{"formula": "Al3IrY10(0001)", "sg": "P6_3/mmc", "case": "a half layer of Y termination above 3 Y", "xc": "r²SCAN", "γ_surf [J m⁻²]": 1.2}
{"formula": "BaSb3(001)", "sg": "C2/m", "case": "Ba termination above Sb", "xc": "r2SCAN+rVV10", "γ_surf [J m⁻²]": 0.5}
{"formula": "CoMnO3", "sg": "R-3", "case": "(0001) surface, ending in Co over 3 O", "xc": "r2SCAN+U", "γ_surf [J m⁻²]": 0.9}
{"formula": "PtY4S2(001)", "sg": "Cmcm", "case": "a half layer of YPt termination above Y", "xc": "r²SCAN", "γ_surf [J m⁻²]": 1.3}
{"formula": "tetragonal scheelite lutetium niobate(001)", "case": "2 O termination above LuNb", "xc": "r²SCAN", "γ_surf [J m⁻²]": 1.0}
{"formula": "Bi2Ni(20-1)", "sg": "C2/m", "case": "a half layer of Bi termination above Bi", "xc": "r²SCAN", "γ_surf [J m⁻²]": 0.2}
{"formula": "body-centered cubic molybdenum(100)", "case": "a half layer of Mo termination above Mo", "xc": "r²SCAN", "γ_surf [J m⁻²]": 3.4, "experiment": "Mo (Im-3m): mean surface energy = 1.96 J/m² (at melting point)"}
{"formula": "K6Pb2O5", "sg": "P-1", "case": "(101) surface, ending in KPbO over O", "xc": "r²SCAN", "γ_surf [J m⁻²]": 0.3}
{"formula": "barium titanate (BaTiO3)", "sg": "C222_1", "case": "(010) slab, 2 O termination above Ba2Ti2O2", "xc": "r²SCAN", "γ_surf [J m⁻²]": 1.3}
{"formula": "Ru7TiO16(100)", "sg": "Immm", "case": "4 O termination above TiRu7O8", "xc": "r²SCAN", "γ_surf [J m⁻²]": 1.1}
{"formula": "niobium oxyphosphate (NbO(PO4))", "sg": "P4/n", "case": "(001) slab, O (out of NbO) termination above Nb (out of NbO) and 4 O", "xc": "r²SCAN", "γ_surf [J m⁻²]": 0.4}
{"formula": "bcc rubidium(100)", "case": "Rb termination above Rb", "xc": "r²SCAN", "γ_surf [J m⁻²]": 0.1}
{"formula": "Chevrel-phase Mo6BaS8(01-12)", "case": "a half layer of S termination above Mo", "xc": "r²SCAN", "γ_surf [J m⁻²]": 0.5}
{"formula": "PtGaO2", "sg": "R-3m", "case": "(01-12) surface, ending in O over PtGa", "xc": "r²SCAN", "γ_surf [J m⁻²]": 1.2}
{"formula": "PdMgSi(100)", "sg": "P2_1/c", "case": "Pd termination above MgSi", "xc": "r²SCAN", "γ_surf [J m⁻²]": 1.2}
{"formula": "NiAsSe(100)", "sg": "P2_13", "case": "AsSe termination above 2 Ni", "xc": "r²SCAN", "γ_surf [J m⁻²]": 0.5}
{"formula": "La5B2N6(311)", "sg": "C2/m", "case": "LaB termination above N", "xc": "r²SCAN", "γ_surf [J m⁻²]": 1.0}
{"formula": "MnSn2NbO8", "sg": "Cmmm", "case": "(100) surface, ending in 2 O over MnSn2NbO4", "xc": "r2SCAN+U", "γ_surf [J m⁻²]": 0.9}
{"formula": "IrBaO2(110)", "sg": "Cmcm", "case": "Ba termination above O", "xc": "r²SCAN", "γ_surf [J m⁻²]": 0.6}
{"formula": "γ-Cu3Sn", "sg": "Fm-3m", "case": "(111) surface, ending in half a plane of Sn over Cu", "xc": "r²SCAN", "γ_surf [J m⁻²]": 1.1}
{"formula": "C12H16CaK2N12O16(22-1)", "sg": "C2/m", "case": "HO (out of HON) termination above H (out of C2H2ON), CN (out of CHN), HO2, a half layer of K2C2, HON, H (out of CHN), C2HON (out of C2H2ON), N (out of HON) and CHON", "xc": "r2SCAN+rVV10", "γ_surf [J m⁻²]": 0.3}
{"formula": "TiP-type zirconium monoarsenide(0001)", "sg": "P6_3/mmc", "case": "a half layer of As termination above Zr", "xc": "r²SCAN", "γ_surf [J m⁻²]": 1.9}
{"formula": "LaPtGa", "sg": "Pnma", "case": "(001) surface, ending in La over Pt", "xc": "r²SCAN", "γ_surf [J m⁻²]": 1.4}
{"formula": "Ca2AlTaO6", "sg": "P21/c", "case": "(010) surface, ending in 2 O over Ca", "xc": "r²SCAN", "γ_surf [J m⁻²]": 1.6}
{"formula": "NiCu2O4(021)", "sg": "C2/c", "case": "a half layer of O termination above a half layer of Cu, a half layer of O and O", "xc": "r2SCAN+U", "γ_surf [J m⁻²]": 1.0}
{"formula": "LaZrNi2Ge2", "sg": "P-3m1", "case": "(0001) surface, ending in half a plane of La over Ge", "xc": "r²SCAN", "γ_surf [J m⁻²]": 1.4}
{"formula": "Ba2Sb2O2Se3", "sg": "C2/m", "case": "(31-1) surface, ending in O over Se", "xc": "r2SCAN+rVV10", "γ_surf [J m⁻²]": 0.4}
{"formula": "Ni(N2H5)2(SO4)2", "sg": "P-1", "case": "(001) surface, ending in H over H and 2 O", "xc": "r2SCAN+U+rVV10", "γ_surf [J m⁻²]": 0.4}
{"formula": "BaAl2Ge2", "sg": "I4/mmm", "case": "(103) surface, ending in Al over Ge", "xc": "r²SCAN", "γ_surf [J m⁻²]": 0.6}
{"formula": "AlFeMnTa(110)", "sg": "F-43m", "case": "AlFeMnTa termination above AlFeMnTa", "xc": "r²SCAN", "γ_surf [J m⁻²]": 2.1}
{"formula": "Ca5Sb2As2", "sg": "Cmce", "case": "(100) surface, ending in As over 2 Ca", "xc": "r2SCAN+rVV10", "γ_surf [J m⁻²]": 0.9}
{"formula": "anti-CdI2-type dititanium oxide(01-11)", "sg": "P-3m1", "case": "Ti termination above O", "xc": "r²SCAN", "γ_surf [J m⁻²]": 1.8}